Calculations on oxygen-vacancy–nitrogen complex near the interface of an amorphous HfO2 film on amorphous SiO2 (5.5 Å into the amorphous HfO2 from interface 1) with HISS (remark: one site in one model; a metastable level in HSE06; the defect moves or rebonds away from this site; includes a wider rearrangement of the stack; an unsure charge correction; the same calculation in HSE06 missed its lab check) yield a transition level above valence band of amorphous HfO2 (+4/+3) of 3.04 eV and a transition level above valence band of amorphous HfO2 (+3/+2) of 2.60 eV. Calculations on the prereaction complex for gas-phase formation of Nb(HCOO)(CH3)3Cl and HCl from Nb(CH3)3Cl2 and HCOOH by protonolysis (singlet) with ωB97M-V//ωB97X-D3(BJ) (remark: not checked against measurements) yield an enthalpy at 298 K relative to the separated reactants of -35.3 kJ/mol.